First-principles data

1. Ag$_2$Ni$_2$W (C2/m, monoclinic), -3% (001) biaxial strain, out-of-plane dimension fixed: mBEEF density of states within about 0.2 eV of the Fermi level 0.312 states/eV per atom
2. Lu$_5$SSe$_4$ (I4/mmm, tetragonal): WC density of states within about 0.2 eV of the Fermi level 0.387 states/eV per atom
3. Ca$_2$LaO$_6$Ta (R$\bar{3}$, rhombohedral): DFT-LDA calculated band gap 3.70 eV
4. CdCr$_2$O$_6$V (R3, rhombohedral): SevenNet-0 (machine-learned potential) elastic constant C44 53.94 GPa, Poisson's ratio (Hill average) 0.364, longitudinal speed of sound in a polycrystal 6.594 km/s, transverse speed of sound in a polycrystal 3.045 km/s, elastic Debye temperature 459.0 K
5. CoNiMn2 (P-6m2): GGA-PBEsol (remark: doubtful: two programs disagree under PBEsol) formation energy 0.00 eV/atom
6. Cu$_7$La$_3$Pd$_2$ (R$\bar{3}$m, rhombohedral): DFT-LDA density of states within about 0.4 eV of the Fermi level 0.587 states/eV per atom
7. Au$_3$Ta (Pmmn, orthorhombic): PET-OMat-S (machine-learned potential) shear modulus (Hill average) 54.63 GPa, Young's modulus (Hill average) 147.9 GPa, Poisson's ratio (Hill average) 0.353, longitudinal speed of sound in a polycrystal 3.644 km/s, transverse speed of sound in a polycrystal 1.736 km/s, elastic Debye temperature 223.2 K
8. BaSb (P6$_3$/mmc, hexagonal): r2SCAN meta-GGA density of states within about 0.2 eV of the Fermi level 1.264 states/eV per atom, mean Fermi velocity 3.096 10⁵ m/s, energy relative to the P-62m structure 373.6 meV/atom